r²SCAN predicts that Co₇Ni₃ [C2/m] has a Co-site bond length averaged over the 12 nearest neighbours of 2.471 Å.